Simulation summary

r²SCAN gives an O atom (bonded to 3 In at 2.02 to 2.16 Å) in amorphous-phase In$_2$O$_3$ (defect-free, quenched sample 1) (remark: such values missed their lab check; a learned potential made the glass) a NQCC C_Q for ¹⁷O of 4.58 MHz and an asymmetry parameter η of the electric field gradient tensor of 0.18. HSE06 on r2SCAN geometries predicts that an O atom (bonded to 4 Zn; 3.08 Å from the defect) at an O vacancy holding one H (charge +1; as H on metal; the missing O was bonded to 1 Ga and 3 Zn; nearest metals Zn at 1.8 Å, Zn at 1.9 Å, Zn at 2.3 Å, Ga at 2.8 Å and Zn at 3.3 Å) in amorphous In-Ga-Zn-O (In:Ga:Zn = 1:3:6) (remark: such values missed their lab check; a learned potential made the glass; the sign means little, as η is near 1) has a NQCC C_Q for ¹⁷O of -2.18 MHz. LAK on r2SCAN geometries predicts that an O atom (bonded to 1 In and 3 Zn; 2.64 Å from the defect) at an O vacancy holding two H (charge 0; as two H on metals; the missing O was bonded to 1 In and 3 Zn; nearest metals Zn at 1.9 Å, Zn at 1.9 Å, In at 2.1 Å, Zn at 2.2 Å and In at 3.6 Å) in amorphous In-Ga-Zn-O (In:Ga:Zn = 5:1:6) (remark: such values missed their lab check; a learned potential made the glass) has a NQCC C_Q for ¹⁷O of 4.20 MHz. r²SCAN gives an O atom (neighbours Ga at 1.84 Å (which has 4 O), Ga at 1.92 Å (4 O), In at 2.25 Å (6 O); 2.44 Å from the defect) at interstitial H (charge -1; as H on metal; nearest metals Ga at 1.6 Å, Ga at 2.5 Å, Ga at 2.5 Å, In at 2.9 Å and Ga at 3.2 Å) in amorphous In-Ga-O with In:Ga = 1:1 (remark: such values missed their lab check; a learned potential made the glass; usually not the lowest form at this charge) a NQCC C_Q for ¹⁷O of 3.68 MHz and an asymmetry parameter η of the electric field gradient tensor of 0.57. LAK on r2SCAN geometries gives an O atom (bonded to 3 In and 1 Ga at 1.84 to 2.56 Å) in amorphous InGaZnO$_4$ generated with a cooling rate of 270 K/ps (defect-free, quenched sample 1) (remark: such values missed their lab check; a learned potential made the glass) a NQCC C_Q for ¹⁷O of 2.39 MHz. r²SCAN predicts that an O atom (bonded to 2 In and 1 Zn; 3.30 Å from the defect) at interstitial H (charge +1; as a hydroxyl; nearest metals Ga at 2.5 Å, In at 2.5 Å, In at 2.6 Å, Ga at 2.7 Å and In at 2.8 Å) in amorphous In-Ga-Zn oxide (In:Ga:Zn = 4:2:3) (remark: such values missed their lab check; a learned potential made the glass) has a NQCC C_Q for ¹⁷O of 3.61 MHz and an asymmetry parameter η of the electric field gradient tensor of 0.68. HSE06 on r2SCAN geometries gives an O atom (bonded to 1 Ga and 2 Zn; 2.50 Å from the defect) at interstitial H (charge -1; as H on metal; nearest metals Zn at 1.7 Å, In at 2.0 Å, Zn at 2.5 Å, Ga at 3.1 Å and Zn at 3.1 Å) in amorphous In-Ga-Zn-O (In:Ga:Zn = 1:1:2) (remark: such values missed their lab check; a learned potential made the glass; usually not the lowest form at this charge) a NQCC C_Q for ¹⁷O of 5.25 MHz. HSE06 on r2SCAN geometries predicts that an O atom (bonded to 1 In, 1 Ga and 1 Zn at 1.83 to 2.13 Å) in amorphous In-Ga-Zn-O (In:Ga:Zn = 3:1:2) (defect-free, quenched sample 3) (remark: such values missed their lab check; a learned potential made the glass) has a NQCC C_Q for ¹⁷O of -5.46 MHz. r²SCAN predicts that an O atom (bonded to 1 In and 2 Ga; 3.24 Å from the defect) at an O vacancy (charge 0; the missing O was bonded to 1 In and 2 Ga; nearest metals Ga at 1.3 Å, Ga at 1.7 Å, In at 2.5 Å, Ga at 3.1 Å and Ga at 3.4 Å) in amorphous In-Ga-Zn-O (In:Ga:Zn = 1:4:1) (remark: such values missed their lab check; a learned potential made the glass) has a NQCC C_Q for ¹⁷O of 4.78 MHz and an asymmetry parameter η of the electric field gradient tensor of 0.56. r²SCAN gives an O atom (bonded to 3 In and 1 Zn; 2.28 Å from the defect) at interstitial H (charge +1; as a hydroxyl; nearest metals Zn at 2.5 Å, In at 2.6 Å, In at 2.6 Å, Zn at 2.6 Å and Zn at 2.9 Å) in amorphous In-Zn-O with In:Zn = 1:1 (remark: such values missed their lab check; a learned potential made the glass; includes a lasting rearrangement of the glass) a NQCC C_Q for ¹⁷O of -1.93 MHz and an asymmetry parameter η of the electric field gradient tensor of 0.88. LAK on r2SCAN geometries predicts that an O atom (bonded to 3 In and 1 Zn; 3.40 Å from the defect) at interstitial H (charge +1; as a hydroxyl; nearest metals In at 2.6 Å, In at 2.6 Å, In at 3.0 Å, Ga at 3.2 Å and In at 3.8 Å) in amorphous In-Ga-Zn oxide (In:Ga:Zn = 3:1:1) (remark: such values missed their lab check; a learned potential made the glass) has a NQCC C_Q for ¹⁷O of 3.35 MHz. r²SCAN gives an O atom (bonded to 4 In at 2.11 to 2.57 Å) in amorphous In-Ga-Zn-O (In:Ga:Zn = 10:1:1) (defect-free, quenched sample 1) (remark: such values missed their lab check; a learned potential made the glass) a NQCC C_Q for ¹⁷O of 1.99 MHz and an asymmetry parameter η of the electric field gradient tensor of 0.66. LAK on r2SCAN geometries gives an O atom (bonded to 1 In and 3 Zn at 1.97 to 2.46 Å) in amorphous In-Zn oxide (In:Zn = 1:3) (defect-free, quenched sample 1) (remark: such values missed their lab check; a learned potential made the glass) a NQCC C_Q for ¹⁷O of 4.24 MHz. r²SCAN gives an O atom (bonded to 2 In and 2 Zn; 3.53 Å from the defect) at interstitial H (charge +1; as a hydroxyl; nearest metals In at 2.3 Å, In at 2.6 Å, Zn at 2.6 Å, In at 2.6 Å and In at 2.8 Å) in amorphous In-Ga-Zn-O (In:Ga:Zn = 4:1:1) (remark: such values missed their lab check; a learned potential made the glass) a NQCC C_Q for ¹⁷O of -2.61 MHz and an asymmetry parameter η of the electric field gradient tensor of 0.32. r²SCAN gives an O atom (bonded to 1 In, 2 Ga and 1 Zn; 3.48 Å from the defect) at interstitial H (charge -1; as H on metal; nearest metals In at 1.8 Å, Ga at 1.9 Å, Zn at 3.3 Å, In at 3.4 Å and In at 3.4 Å) in amorphous In-Ga-Zn oxide (In:Ga:Zn = 2:2:1) (remark: such values missed their lab check; a learned potential made the glass; usually not the lowest form at this charge; includes a lasting rearrangement of the glass) a NQCC C_Q for ¹⁷O of -2.94 MHz and an asymmetry parameter η of the electric field gradient tensor of 0.69. r²SCAN predicts that an O atom (bonded to 1 In and 3 Zn; 3.47 Å from the defect) at interstitial H (charge -1; as a hydroxyl; nearest metals Zn at 2.4 Å, Zn at 2.5 Å, In at 2.6 Å, In at 2.6 Å and In at 2.8 Å) in amorphous In-Zn-O with In:Zn = 1:2 (remark: such values missed their lab check; a learned potential made the glass; it may ionize in a larger cell; metals trap two of the electrons, and in HSE06 such forms are almost never as stable as charge +1; includes a lasting rearrangement of the glass) has a NQCC C_Q for ¹⁷O of -3.03 MHz and an asymmetry parameter η of the electric field gradient tensor of 0.48.